* monoclinic Pd₄Sb (C2/m, no. 12): DFT (r2SCAN) ρ 11.30 g/cm^3, energy of cohesion 4.11 eV per atom, electronic density of states at the Fermi level N(E_F) 0.376 per eV per atom
* monoclinic K₅LiIn₂NHS₅ (Cc, no. 9): r2SCAN+rVV10 ρ 2.67 g/cm^3, E_hull (compound itself excluded from the hull) 65 meV atom⁻¹, energy of cohesion 3.33 eV per atom
* orthorhombic K₂Ca₉Ni₆Ru₁₈P₂₄ (Cmm2, no. 35): DFT (r2SCAN) ρ 5.56 g/cm^3, E_hull (compound itself excluded from the hull) 24 meV atom⁻¹, energy of cohesion 5.03 eV per atom, electronic density of states at the Fermi level N(E_F) 0.42 per eV per atom
* Tl7MoP8O16F16 (C2/m): r2SCAN+rVV10 ρ 4.99 g/cm^3, E_hull (compound itself excluded from the hull) 123 meV atom⁻¹, energy of cohesion 4.52 eV per atom, electronic density of states at the Fermi level N(E_F) 0.00 per eV per atom